DFT results

Compound & System & Functional & Result \\
\hline
activated complex of the gas-phase reaction in which SiHCl$_{3}$ silylates MoBr$_{4}$ to yield Mo(SiCl$_{3}$)Br$_{3}$ and HBr & triplet path & ωB97X-V & Mo-Br distance (breaking bond) 2.67 Å; Mo-Br Mayer bond order (breaking bond) 0.72; H-Si distance (breaking bond) 1.86 Å; H-Si Mayer bond order (breaking bond) 0.23; bond-forming Mo···Si distance 2.71 Å; BO_Mayer(Mo–Si) of the forming bond 0.68 \\
intermediate minimum on the potential energy surface for the gas-phase ligand exchange MoH(O)$_{2}$Br + BH$_{3}$ → MoH$_{2}$(O)$_{2}$ + BH$_{2}$Br & singlet, with both the old and the new bonds & ωB97X-D3(BJ) & Mo-Br bond length (bond that breaks during the reaction) 2.56 Å; Mayer bond order of the Mo–Br bond broken in the reaction 0.61; B-H bond length (bond that breaks during the reaction) 1.24 Å; Mayer bond order of the B–H bond broken in the reaction 0.79; separation of the molybdenum and hydrogen atoms between which the reaction forms a bond 2.15 Å; Mayer bond order of the Mo–H bond formed in the reaction 0.17 \\